{"compound": "C substituting for Si at the metastable form of the coincidence interface of Si-terminated NiSi2(111) with O-terminated α-quartz SiO2(0001)", "system": "one impurity atom per 0.88 nm², near-coincidence match of 7:4 surface cells, in-plane rotation 19.1°, misfit accommodated by straining SiO2 2.4% and 2.4%", "method": "DFT-r2SCAN", "remark": "not checked against measurements; an idealized interface, with no sites tried inside the SiO2; the partner has distorted; the clean interface may be only metastable", "segregation energy from its most stable form, off the lattice sites beside an empty Si site, in bulk NiSi2 (negative if bound) (most stable site) [eV]": -2.33}